Calculated properties

Within r2SCAN meta-GGA, Au3Sn2 (space group Fdd2) is found to have a nearest neighbours (Au–Sn) of 2.83 Å. Within r2SCAN+U, MoO(PO<sub>4</sub>) (space group Cc) is found to have a mean spins with what they induce (Mo) of 1 μB. Li<sub>2</sub>Tl (space group Cmcm) was studied in r2SCAN meta-GGA, where its wavelength (dip in reflectance) equals 480 nm and its reflectance (dip in reflectance) equals 47 %. Within r2SCAN meta-GGA, Sr<sub>3</sub>TcO<sub>6</sub> (space group P2<sub>1</sub>/c) is found to have a states at the Fermi level of 0.20 per eV per atom. Within r2SCAN meta-GGA, La<sub>4</sub>RuRh (space group C2/c) is found to have a wavelength (dip in reflectance) of 450 nm and a reflectance (dip in reflectance) of 48 %. Y2Nb3Ge4 (space group Pnma) was studied in r2SCAN meta-GGA, where its nearest neighbours (Ge–Ge) equals 2.61 Å, its nearest neighbours (Nb–Ge) equals 2.63 Å and its nearest neighbours (Y–Ge) equals 2.86 Å. YMg<sub>5</sub>Au<sub>6</sub> (space group P2/m) was studied in r2SCAN meta-GGA, where its unscreened plasma energy of free electrons equals 6.22 eV, its least unscreened plasma energy over polarisations equals 5.68 eV, its lowest plasmon equals 10.35 eV, its plasmonic quality −ε1/ε2 at 633 nm equals 1.8, its sunlight absorbed by an opaque piece equals 18 % and its daylight through a 10 nm film equals 30 %. RbClF<sub>4</sub> (space group C2/c) was studied in r2SCAN meta-GGA, where its hole mass (along c) equals 4.1 m_e and its hole mass (along b) equals 23 m_e. MgPd<sub>2</sub>Cu (space group P4/mmm) was studied in r2SCAN meta-GGA, where its nearest neighbours (Mg–Pd) equals 2.64 Å and its nearest neighbours (Pd–Cu) equals 2.64 Å. YPdSn (space group P-62m) was studied in r2SCAN meta-GGA, where its nearest neighbours (Pd–Sn) equals 2.79 Å and its nearest neighbours (Y–Sn) equals 3.07 Å. Within HSE06 hybrid DFT, AgIn<sub>4</sub>Ga<sub>5</sub> (space group C2) is found to have a theoretical band gap of 0.00 eV. Within r2SCAN meta-GGA, Ni<sub>7</sub>Ge (space group Fm-3m) is found to have an elastic constant (C11) of 292 GPa, an elastic constant (C12) of 168 GPa and an elastic constant (C44) of 127 GPa. MgRhIn<sub>5</sub> (space group P4/mmm) was studied in r2SCAN meta-GGA, where its plasma frequency equals 6.02 eV, its rms Fermi velocity equals 8.87 ×10⁵ m/s, its resistivity times mean free path equals 12.8 ×10⁻¹⁶ Ω m², its lowest plasma frequency equals 5.69 eV, its highest plasma frequency equals 6.18 eV and its resistivity times mean free path along best axis equals 12.7 ×10⁻¹⁶ Ω m². NbVRh<sub>6</sub> (space group P4/mmm) was studied in r2SCAN meta-GGA, where its volume equals 13.9 Å³ per atom. Within r2SCAN meta-GGA, Pd<sub>3</sub>AuBi<sub>2</sub>Sb<sub>6</sub> (space group R-3) is found to have a quadrupole coupling size (Bi) of 29.1 MHz, a highest NQR line (Bi) of 4.85 MHz, a field gradient Vzz (Sb) of -8.29 ×10²¹ V/m², a field gradient's asymmetry (Sb) of 0.91, a quadrupole coupling size (Sb) of 109 MHz and a highest NQR line (Sb) of 29.2 MHz. Within r2SCAN+rVV10, BaSn<sub>2</sub>Sb<sub>2</sub> (space group R-3m) is found to have a field gradient Vzz (Sb) of -8.08 ×10²¹ V/m², a field gradient's asymmetry (Sb) of 0.00, a quadrupole coupling size (Sb) of 106 MHz and a highest NQR line (Sb) of 31.8 MHz. Within r2SCAN meta-GGA, Zr<sub>2</sub>Zn (space group I4/mcm) is found to have a mean Bader basin volume (Zr) of 19.8 Å³ and a mean Bader basin volume (Zn) of 19.9 Å³. Within r2SCAN+rVV10, Rb<sub>2</sub>NaAcBr<sub>6</sub> (space group P2<sub>1</sub>/c) is found to have a theoretical least direct gap with spin-orbit coupling of 5.09 eV. Within r2SCAN meta-GGA, Rb2PbW3O12 (space group R-3m) is found to have a nearest neighbours (W–O) of 1.88 Å, a nearest neighbours (Pb–O) of 2.15 Å and a nearest neighbours (Rb–O) of 3.07 Å. ScNb2Ga2 (space group P4/mbm) was studied in r2SCAN meta-GGA, where its states at the Fermi level per eV per atom of its element (Sc 3d) equals 0.66, its states at the Fermi level per eV per atom of its element (Nb 4d) equals 1.14, its states at the Fermi level per eV per atom of its element (Ga 4s) equals 0.007 and its states at the Fermi level per eV per atom of its element (Ga 4p) equals 0.11. Ni<sub>7</sub>Si<sub>3</sub> (space group C2/m) was studied in r2SCAN meta-GGA, where its absorption of a small sphere in water (400 to 700 nm) equals 19 μm²/μm³ and its absorption of a small sphere in water (700 to 1350 nm) equals 4.8 μm²/μm³. Within r2SCAN+rVV10, NaPb<sub>2</sub>InCl<sub>6</sub> (space group R3) is found to have a formation energy of -1.44 eV per atom. CoRuAlSi (space group Pmmm) was studied in r2SCAN meta-GGA, where its electrons per atom (filled shells, Co 3d) equals 8.1, its band centre from the Fermi level (filled shells, Co 3d) equals -2.29 eV, its electrons per atom (filled shells, Ru 4d) equals 7.7, its band centre from the Fermi level (filled shells, Ru 4d) equals -3.60 eV, its electrons per atom (filled shells, Al 3p) equals 2.1 and its band centre from the Fermi level (filled shells, Al 3p) equals -5.16 eV. Lu2Ti2O7 (space group C2/m) was studied in r2SCAN meta-GGA, where its mean electron effective mass equals 6.50 electron masses.